Computed values

DFT-HSE06 run on monoclinic HfO2 (P21/c), F on O's site next to N on O's site, charge -1, spin 1/2, on the O site with 4 Hf at a mean 2.20 Å and the O site with 3 Hf at a mean 2.08 Å, about C1 symmetry, nucleus: O with 4 Hf at 2.12 to 2.29 Å, 2.13 Å from the atom with the most spin finished: ¹⁷O principal hyperfine coupling constant (smallest in magnitude) = 2.49 MHz, ¹⁷O HFC principal value Aii (second largest in magnitude) = 3.83 MHz, ¹⁷O HFC principal value Aii (greatest in magnitude) = -17.8 MHz, core-polarization contribution to the ¹⁷O isotropic hyperfine coupling constant = 4.04 MHz